hafnon (HfSiO4), vacancy–H complex (V_O–H_i), defect charge -3, C1 point symmetry / DFT-r2SCAN / d(H–Si) at the defect 1.743 Å / net integrated spin magnetization 0 μ_B